DFT results

Hf2Pd3Si4 (space group P-3m1); r²SCAN; optical reflectance for 589 nm light 49.62 %; refractive index at 589 nm 3.756; optical constant k at λ = 589 nm 2.684; refractive index at 193 nm 1.946; optical constant k at λ = 193 nm 1.979